CuMg2As2O8 (#2), neutral point defect V(Mg), 26-atom cell by r2SCAN -> net spin moment of the cell 0.000 μB, largest spin moment on one atom 0.000 μB
Sc6SbAs3S2 (#2), neutral point defect N(i), 36-atom cell, from the pure elements by MS1 (remark: doubtful: it includes the strain energy of another functional's geometry) -> formation energy 0.77 eV
Zr3C2N, (10-10)-oriented film, about 8 Å thick ({211} on the underlying cubic axes), with B for the outermost C by TM -> work function 3.95 eV
HfTaSi (Ima2) by HISS -> calculated band gap 0.00 eV
Sr-Au-Al compound Sr3Au4Al2 (#12) by r2SCAN -> lattice constant a 11.64 Å, lattice constant b 4.599 Å, lattice constant c 9.063 Å
dihafnium silicide (#189), (10-10) facet, 6.3 Å film by vdW-DF2 -> calculated band gap 0.00 eV
Ag-In-Sn compound Ag5In2Sn (#47), neutral point defect Ag(Sn), 32-atom cell by r2SCAN -> mean outward shift of the defect site's first shell of neighbours -0.078 Å, largest shift of a host atom 0.102 Å
Mg6STe5 (C2/m) by GLLB-SC (remark: doubtful) -> mean electron effective mass 0.28 electron masses